DFT results

## Au2GeSTe2 (No. 156)
DFT-HSE06 results
density of states within about 0.2 eV of the Fermi level: 0.375 states/eV per atom

## SrTiPt2In (I-4m2), on the lattice of SrTiPt2Al
WC results
density of states within about 0.2 eV of the Fermi level: 1.006 states/eV per atom

## RhCo2Sn (P4/mmm)
DFT-PBEsol results
density of states within about 0.2 eV of the Fermi level: 1.583 states/eV per atom
mean Fermi velocity: 1.605 10⁵ m/s
spin polarisation near the Fermi level: -70.20 %
shear modulus (Hill average): 67.01 GPa
Young's modulus (Hill average): 180.2 GPa
elastic constant C11: 263.5 GPa

## Ti2NbC2N (No. 156), lattice parameters set to HfTi2C2N values
DFT-HSE06 results
density of states within about 0.2 eV of the Fermi level: 0.255 states/eV per atom

## Sn2Au2Ba (No. 139), [110]–[001] shear strain: +3%
SCAN results
density of states within about 0.2 eV of the Fermi level: 0.426 states/eV per atom

## BaCuGa3 (I4mm), on the lattice of BaCuSn3
DFT-r2SCAN results
density of states within about 0.2 eV of the Fermi level: 0.533 states/eV per atom
Drude plasma energy (mean over directions): 4.923 eV
Drude plasma energy (in the basal plane): 5.353 eV
Drude plasma energy (along c): 3.923 eV
resistivity times mean free path, ρλ (mean over directions): 14.10 10⁻¹⁶ Ω m²
resistivity times mean free path, ρλ (in the basal plane): 12.01 10⁻¹⁶ Ω m²

## CoGaF6 (No. 148)
DFT-PBEsol results
density of states within about 0.2 eV of the Fermi level: 0.758 states/eV per atom
spin polarisation near the Fermi level: -100 %
shear modulus (Hill average): 39.38 GPa
Young's modulus (Hill average): 85.75 GPa
elastic constant C11: 74.79 GPa
elastic constant C12: -15.48 GPa

## Pd5ScSi (No. 123)
rSCAN results
density of states within about 0.2 eV of the Fermi level: 0.167 states/eV per atom

## RhTe5 (Cmmm), at 1.5 GPa
rVV10 results
density of states within about 0.2 eV of the Fermi level: 0.525 states/eV per atom

## Pd2Ti (No. 71)
LAK results
density of states within about 0.2 eV of the Fermi level: 0.453 states/eV per atom
mean Fermi velocity: 4.211 10⁵ m/s

## ZnIr2Zr (No. 225), lattice parameters set to ZrCu2Zn values
SOGGA results
density of states within about 0.2 eV of the Fermi level: 0.097 states/eV per atom
Drude plasma energy (mean over directions): 2.179 eV
resistivity times mean free path, ρλ (mean over directions): 65.11 10⁻¹⁶ Ω m²

## Ti2Hf2CN (No. 6)
DFT (LDA) results
density of states within about 0.2 eV of the Fermi level: 0.585 states/eV per atom

## CoNiPd (Imm2)
GAM results
density of states within about 0.2 eV of the Fermi level: 0.977 states/eV per atom
mean Fermi velocity: 2.975 10⁵ m/s
spin polarisation near the Fermi level: -73.47 %
largest spin moment on one atom: 2.045 μB

## hexagonal tantalum disilicide
PBEsol+SOC results
density of states within about 0.2 eV of the Fermi level: 0.353 states/eV per atom

## CaSrCl2 (No. 166)
DFT-PBEsol results
density of states within about 0.2 eV of the Fermi level: 0.415 states/eV per atom
mean Fermi velocity: 2.627 10⁵ m/s
shear modulus (Hill average): 7.30 GPa
Young's modulus (Hill average): 20.00 GPa
elastic constant C11: 35.03 GPa
elastic constant C12: 16.15 GPa

## Cu2IrFe (No. 99)
DFT (LDA) results
remark: not the ground state
density of states within about 0.2 eV of the Fermi level: 1.065 states/eV per atom
mean Fermi velocity: 2.838 10⁵ m/s
spin polarisation near the Fermi level: -1.06 %
largest spin moment on one atom: 2.059 μB